Computed values

shorted VN/PbZr₀.₅Ti₀.₅O₃/VN ferroelectric capacitor (tetragonal P4mm film, all layers (001)-oriented), 17 cation planes thick, ending in (Zr,Ti)O2, ordered alloy, rock-salt VN strained to fit the film, abrupt single-domain model | PBEsol on r2SCAN+rVV10 geometries (remark: the same calculation in r2SCAN+rVV10 missed its lab check; sensitive to spin; carriers spilled into the film in r2SCAN+rVV10, so barriers and fields reflect a pinned band edge, not the interface; includes any change in the interface's bonding) | ΔΦB for electrons (P away from electrode − P toward electrode) 0.66 eV
short-circuited Mo(110)/wurtzite Al₀.₆₇Sc₀.₃₃N(0001)/Mo(110) capacitor, 8 cation planes thick, ordered alloy with zigzag chains of the rarer cation, bcc Mo strained to fit the film, abrupt single-domain model, with 1/3 H added for each outermost cation at its top interface, at the top electrode | PBEsol with a finer k-mesh on r2SCAN+rVV10 geometries (remark: the same calculation in r2SCAN+rVV10 missed its lab check; includes any change in the interface's bonding) | ΔΦB for electrons (P away from electrode − P toward electrode) -0.28 eV
polar Pca2_1 HfO₂(001) slab between the N faces of two TaN(111) electrodes shorted together, 8 cation planes thick, rock-salt TaN strained to fit the film, abrupt single-domain model, polarization counted from cubic fluorite | RPBE on r2SCAN+rVV10 geometries (remark: the same calculation in r2SCAN+rVV10 missed its lab check; an electrode reconstructed; includes any change in the interface's bonding) | ΔΦB for electrons (P away from electrode − P toward electrode) -1.97 eV
slab of Pca2_1 Hf₀.₅Zr₀.₅O₂(001) in contact on both sides with the Si face of short-circuited CoSi₂(001) electrodes, 8 cation planes thick, ordered alloy, fluorite-type CoSi2 strained to fit the film, abrupt single-domain model, polarization counted from cubic fluorite, with 1/2 F added for each outermost cation at its top interface, at the top electrode | r2SCAN+rVV10 (remark: this method missed its lab check; the electrode is strained by up to 5.1%; an electrode reconstructed; includes any change in the interface's bonding) | ΔΦB for electrons (P away from electrode − P toward electrode) 0.03 eV | effective screening length of the electrodes 0.003 Å
shorted MIM structure with NbN(001) plates and a (001)-oriented Pca2_1 Hf₀.₅Zr₀.₅O₂ insulator, 8 cation planes thick, ordered alloy, rock-salt NbN strained to fit the film, abrupt single-domain model, polarization counted from cubic fluorite | PBEsol on r2SCAN+rVV10 geometries (remark: the same calculation in r2SCAN+rVV10 missed its lab check; the electrode is strained by up to 6.6%; includes any change in the interface's bonding) | ΔΦB for electrons (P away from electrode − P toward electrode) 1.10 eV
a shorted capacitor of polar (Pca21) Hf0.5Zr0.5O2 (111) between Pt(111) electrodes, 6 cation planes thick, ordered alloy, fcc Pt strained to fit the film, abrupt single-domain model, polarization counted from cubic fluorite, with Nb in place of all the outermost cations and 1/2 O added for each outermost cation at its top interface, at the top electrode | r2SCAN+rVV10 (remark: this method missed its lab check; an electrode reconstructed; rough, as the potential in the film isn't linear; includes any change in the interface's bonding) | ΔΦB for electrons (P away from electrode − P toward electrode) -0.04 eV | effective screening length of the electrodes -0.005 Å
a shorted capacitor of polar (Pca21) HfO2 (001) between Pt(111) electrodes, 8 cation planes thick, fcc Pt strained to fit the film, abrupt single-domain model, polarization counted from cubic fluorite | LDA on r2SCAN+rVV10 geometries (remark: the same calculation in r2SCAN+rVV10 missed its lab check; the electrode is strained by up to 6.2%; an electrode reconstructed; includes any change in the interface's bonding) | ΔΦB for electrons (P away from electrode − P toward electrode) -0.52 eV
orthorhombic (Pca2_1) HfO₂(111) ferroelectric capacitor with Ru(0001) electrodes at zero bias, 6 cation planes thick, hcp Ru strained to fit the film, abrupt single-domain model, polarization counted from cubic fluorite, with 1/2 F added for each outermost cation at its top interface, at the top electrode | PBEsol with a finer k-mesh on r2SCAN+rVV10 geometries (remark: the same calculation in r2SCAN+rVV10 missed its lab check; includes any change in the interface's bonding) | ΔΦB for electrons (P away from electrode − P toward electrode) 0.29 eV
polar Pca2_1 Hf₀.₅Zr₀.₅O₂(001) slab between the Ta faces of two TaN(111) electrodes shorted together, 8 cation planes thick, ordered alloy, rock-salt TaN strained to fit the film, abrupt single-domain model, polarization counted from cubic fluorite, with 1/2 O removed for each outermost cation at its top interface, at the top electrode | RPBE on r2SCAN+rVV10 geometries (remark: the same calculation in r2SCAN+rVV10 missed its lab check; an electrode reconstructed; includes any change in the interface's bonding) | ΔΦB for electrons (P away from electrode − P toward electrode) 0.62 eV
ferroelectric orthorhombic (Pca2_1) HfO₂(111) sandwiched between short-circuited Au(111) electrodes, 6 cation planes thick, fcc Au strained to fit the film, abrupt single-domain model, polarization counted from cubic fluorite | PBEsol on r2SCAN+rVV10 geometries (remark: the same calculation in r2SCAN+rVV10 missed its lab check; the electrode is strained by up to 7.7%; an electrode reconstructed; includes any change in the interface's bonding) | ΔΦB for electrons (P away from electrode − P toward electrode) 0.51 eV
short-circuited Pt(111)/wurtzite AlN(0001)/Pt(111) capacitor, 8 cation planes thick, fcc Pt strained to fit the film, abrupt single-domain model, with 1 N added for each outermost cation at its top interface, at the bottom electrode | PBEsol with a finer k-mesh on r2SCAN+rVV10 geometries (remark: the same calculation in r2SCAN+rVV10 missed its lab check; an electrode reconstructed; includes any change in the interface's bonding) | ΔΦB for electrons (P away from electrode − P toward electrode) -0.11 eV
a shorted capacitor of wurtzite Al0.75Y0.25N (0001) between W(110) electrodes, 8 cation planes thick, ordered alloy with zigzag chains of the rarer cation, bcc W strained to fit the film, single domain | PBEsol on r2SCAN+rVV10 geometries (remark: the same calculation in r2SCAN+rVV10 missed its lab check; the electrode is strained by up to 5.4%; an interface reacted; includes any change in the interface's bonding) | ΔΦB for electrons (P away from electrode − P toward electrode) -0.78 eV
orthorhombic (Pca2_1) ZrO₂(111) ferroelectric capacitor with Ru(0001) electrodes at zero bias, 10 cation planes thick, hcp Ru strained to fit the film, abrupt single-domain model, polarization counted from cubic fluorite | PBEsol on r2SCAN+rVV10 geometries (remark: the same calculation in r2SCAN+rVV10 missed its lab check; includes any change in the interface's bonding) | ΔΦB for electrons (P away from electrode − P toward electrode) -0.22 eV
short-circuited Pt(111)/wurtzite Al₀.₆₇Sc₀.₃₃N(0001)/Pt(111) capacitor, 8 cation planes thick, ordered alloy with zigzag chains of the rarer cation, fcc Pt strained to fit the film, single domain, with 1/3 O added for each outermost cation at its top interface, at the top electrode | LDA on r2SCAN+rVV10 geometries (remark: the same calculation in r2SCAN+rVV10 missed its lab check; an interface reacted; includes any change in the interface's bonding) | ΔΦB for electrons (P away from electrode − P toward electrode) 0.55 eV
orthorhombic (Pca2_1) ZrO₂(001) ferroelectric capacitor with Mo(110) electrodes at zero bias, 8 cation planes thick, bcc Mo strained to fit the film, abrupt single-domain model, polarization counted from cubic fluorite, with 1/2 N added for each outermost cation at its top interface, at the top electrode | LDA on r2SCAN+rVV10 geometries (remark: the same calculation in r2SCAN+rVV10 missed its lab check; includes any change in the interface's bonding) | ΔΦB for electrons (P away from electrode − P toward electrode) 0.58 eV
ferroelectric orthorhombic (Pca2_1) Hf₀.₅Zr₀.₅O₂(111) sandwiched between short-circuited Ir(111) electrodes, 6 cation planes thick, ordered alloy, fcc Ir strained to fit the film, abrupt single-domain model, polarization counted from cubic fluorite, with 1/2 F added for each outermost cation at its top interface, at the bottom electrode | PBEsol on r2SCAN+rVV10 geometries (remark: the same calculation in r2SCAN+rVV10 missed its lab check; includes any change in the interface's bonding) | ΔΦB for electrons (P away from electrode − P toward electrode) -0.12 eV
orthorhombic (Pca2_1) Hf₀.₅Zr₀.₅O₂(001) ferroelectric capacitor with W(110) electrodes at zero bias, 8 cation planes thick, ordered alloy, bcc W strained to fit the film, abrupt single-domain model, polarization counted from cubic fluorite, with Mg in place of all the outermost cations and 1 O removed for each outermost cation at its top interface, at the top electrode | LDA on r2SCAN+rVV10 geometries (remark: the same calculation in r2SCAN+rVV10 missed its lab check; includes any change in the interface's bonding) | ΔΦB for electrons (P away from electrode − P toward electrode) 0.33 eV
shorted VN/PbTiO₃/VN ferroelectric capacitor (tetragonal P4mm film, all layers (001)-oriented), 16 cation planes thick, ending in TiO2 below and PbO above, rock-salt VN strained to fit the film, abrupt single-domain model, at the top electrode | spin-polarized r2SCAN+rVV10 on geometries relaxed without spin (remark: the same calculation in r2SCAN+rVV10 missed its lab check; the electrode is strained by up to 5.3%; sensitive to spin; carriers spilled into the film in r2SCAN+rVV10, so barriers and fields reflect a pinned band edge, not the interface; electrons in the film probably pin an interface's barrier; sensitive to the k-mesh; includes any change in the interface's bonding) | ΔΦB for electrons (P away from electrode − P toward electrode) -0.02 eV
a shorted capacitor of wurtzite Ga0.67Sc0.33N (0001) between Au(111) electrodes, 8 cation planes thick, ordered alloy with zigzag chains of the rarer cation, fcc Au strained to fit the film, abrupt single-domain model | PBEsol with a finer k-mesh on r2SCAN+rVV10 geometries (remark: the same calculation in r2SCAN+rVV10 missed its lab check; includes any change in the interface's bonding) | ΔΦB for electrons (P away from electrode − P toward electrode) 0.50 eV
polar Pca2_1 HfO₂(001) slab between the N faces of two NbN(111) electrodes shorted together, 8 cation planes thick, rock-salt NbN strained to fit the film, abrupt single-domain model, polarization counted from cubic fluorite | TASK on r2SCAN+rVV10 geometries (remark: the same calculation in r2SCAN+rVV10 missed its lab check; an electrode reconstructed; includes any change in the interface's bonding) | ΔΦB for electrons (P away from electrode − P toward electrode) -1.59 eV
ferroelectric orthorhombic (Pca2_1) Hf₀.₅Zr₀.₅O₂(001) sandwiched between short-circuited Ta(001) electrodes, 8 cation planes thick, ordered alloy, bcc Ta strained to fit the film, abrupt single-domain model, polarization counted from cubic fluorite | TASK on r2SCAN+rVV10 geometries (remark: the same calculation in r2SCAN+rVV10 missed its lab check; includes any change in the interface's bonding) | ΔΦB for electrons (P away from electrode − P toward electrode) 0.35 eV
wurtzite Al₀.₆₇Sc₀.₃₃N(0001) grown on Pt(111) and capped with W(110), under short-circuit conditions, 8 cation planes thick, ordered alloy with zigzag chains of the rarer cation, fcc Pt and bcc W strained to fit the film, abrupt single-domain model, at the bottom electrode | PBEsol on r2SCAN+rVV10 geometries (remark: the same calculation in r2SCAN+rVV10 missed its lab check; an electrode reconstructed; includes any change in the interface's bonding) | ΔΦB for electrons (P away from electrode − P toward electrode) -0.40 eV
a shorted capacitor of polar (Pca21) Hf0.5Zr0.5O2 (001) between N-ended TiN(111) electrodes, 8 cation planes thick, ordered alloy, rock-salt TiN strained to fit the film, abrupt single-domain model, polarization counted from cubic fluorite, with 1 O removed for each outermost cation at its top interface, at the bottom electrode | r2SCAN+rVV10 (remark: this method missed its lab check; an electrode reconstructed; includes any change in the interface's bonding) | ΔΦB for electrons (P away from electrode − P toward electrode) -2.95 eV | effective screening length of the electrodes -0.215 Å
a shorted capacitor of wurtzite Zn0.67Mg0.33O (0001) between Pd(111) electrodes, 8 cation planes thick, ordered alloy with zigzag chains of the rarer cation, fcc Pd strained to fit the film, abrupt single-domain model | PBEsol on r2SCAN+rVV10 geometries (remark: the same calculation in r2SCAN+rVV10 missed its lab check; sensitive to spin; includes any change in the interface's bonding) | ΔΦB for electrons (P away from electrode − P toward electrode) -0.20 eV